First-principles data

CoNiO3 [R-3], biaxial ε_∥ = -3%, (0001) plane | GGA-PBEsol | lattice strain perpendicular to the (0001) planes 3.264 %